| Compound | Symmetry | Case | Functional | Result |
|---|---|---|---|---|
| WMoSeSTe2 | P3m1 | 1 + 1 superlattice | DFT (LDA) | hole mass (harmonic mean over directions) 1.094 m_e |
| HfTiTa2Nb2C6 | P3m1 | 1 + 1 superlattice | DFT-PBE | density of states within about 0.4 eV of the Fermi level 0.303 states/eV per atom |
| hexagonal VMoS4 | P-6m2 | - | rev-vdW-DF2 | energy of formation -1.04 eV per atom |
| MoTe2 (molybdenum ditelluride) | - | freestanding sheet, bilayer, 180° twist, Te on top of Mo | DFT (LDA) | electron affinity 4.12 eV |
| monoclinic ZrHfCl8 | P2 | superlattice with 1/1 periodicity | MACE-MPA-0+D3(BJ) (machine-learned potential) | energy of formation -2.04 eV per atom |
| MoSe2 | - | sheet | HSE06@PBE | electron affinity 3.36 eV |
| Ag2CuAl | P4/mmm | - | DFT (LDA) | volume 14.3 Å³ per atom |
| TaS2 (tantalum disulfide) | - | freestanding sheet, bilayer, 180° twist, S on top of Ta | DFT (LDA) | density of states within about 0.2 eV of the Fermi level 0.501 states/eV per atom |